Calculated properties

As$_{3}$Au$_{2}$Ba$_{3}$Pt in R32; DFT-LDA (remark: doubtful: it includes the strain energy of another functional's geometry); E$_{mix}$ (ref. BaAuAs and BaPtAs, both P$\bar{6}$m2) -11.93 meV atom⁻¹